Computed values

At the linear response in r²SCAN level, erbium niobium carbide (ErNb4C5) (R-3m, rhombohedral) shows an EPC constant λ of 1.03.
At the linear response in PBEsol level, lead arsenide (PbAs) (Fm-3m, cubic) shows an EPC constant λ of 0.61.
According to linear response in PBEsol, Ti3GeC2 (P63/mmc, hexagonal) has an EPC constant λ of 0.24.
According to linear response in PBEsol, fluorite-type Al2Pt (Fm-3m, cubic) has an EPC constant λ of 0.40.
At the linear response in r²SCAN level, lithium palladium hydride (Li2PdH3) (Immm, orthorhombic) shows an EPC constant λ of 0.80.
At the linear response in r²SCAN level, CaSiH (R-3m, rhombohedral) shows an EPC constant λ of 0.29.
According to linear response in PBEsol, ThGeSe (I4/mmm, tetragonal) has an EPC constant λ of 0.39.
At the linear response in PBEsol level, sodium palladium hydride (Na2PdH4) (I4/mmm, tetragonal) shows an EPC constant λ of 0.32.
According to linear response in r²SCAN, D019 InTi3 (P63/mmc, hexagonal) has an EPC constant λ of 0.31.
At the linear response in PBEsol level, ScMg4 (R-3m) shows an EPC constant λ of 0.30.
At the linear response in PBEsol level, YMgRh4 (F-43m) shows an EPC constant λ of 0.53.
At the linear response in PBEsol level, AlP2 (Pa-3) shows an EPC constant λ of 0.55.
At the linear response in PBEsol level, Ba4AuHgSb2 (P4/mmm) shows an EPC constant λ of 0.78.
At the linear response in PBEsol level, molybdenum gallium germanide (MoGaGe) (Fdd2, orthorhombic) shows an EPC constant λ of 0.36.
At the linear response in PBEsol level, the Ti-Ir compound Ti2Ir (I4/mmm, tetragonal) shows an EPC constant λ of 0.15.
According to linear response in PBEsol, the Ba-Ag-Zn compound BaAg2Zn (R-3m, rhombohedral) has an EPC constant λ of 0.45.
At the linear response in PBEsol level, zirconium osmium antimonide (ZrOsSb) (F-43m, cubic) shows an EPC constant λ of 0.76.
According to linear response in r²SCAN, platinum copper silicide (PtCuSi) (Pnma, orthorhombic) has an EPC constant λ of 0.46.
According to linear response in PBEsol, ordered K0.5Na1.5Ra (P63/mmc, hexagonal) has an EPC constant λ of 0.23.
At the linear response in PBEsol level, La2RhPtP2 (P-6m2) shows an EPC constant λ of 0.48.
At the linear response in PBEsol level, niobium gallium boride (Nb3GaB4) (P-6m2, hexagonal) shows an EPC constant λ of 0.37.
According to linear response in r²SCAN, Zr2MoTc (Fm-3m) has an EPC constant λ of 0.84.
At the linear response in PBEsol level, CaB2 (P6/mmm) shows an EPC constant λ of 0.78.
According to linear response in PBEsol, the Ra-Au compound RaAu (Cmcm, orthorhombic) has an EPC constant λ of 0.32.
According to linear response in PBEsol, C15 Rh2La (Fd-3m, cubic) has an EPC constant λ of 0.29.
According to linear response in PBEsol, hafnium zirconium sulfide (Hf2Zr3S3) (P-6m2, hexagonal) has an EPC constant λ of 0.40.
According to linear response in PBEsol, the Na-Ra compound Na2Ra (P63/mmc, hexagonal) has an EPC constant λ of 0.16.
At the linear response in PBEsol level, the Lu-In compound LuIn3 (Pm-3m, cubic) shows an EPC constant λ of 0.45.
At the linear response in PBEsol level, the La-Y-Ga compound La2YGa2 (P4/mbm, tetragonal) shows an EPC constant λ of 0.71.
At the linear response in r²SCAN level, lithium aluminum boride (LiAlB4) (P6/mmm, hexagonal) shows an EPC constant λ of 0.63.
At the linear response in PBEsol level, tungsten phosphide (WP2) (Cmc21, orthorhombic) shows an EPC constant λ of 0.20.
According to linear response in r²SCAN, YSn2 (Cmcm) has an EPC constant λ of 0.43.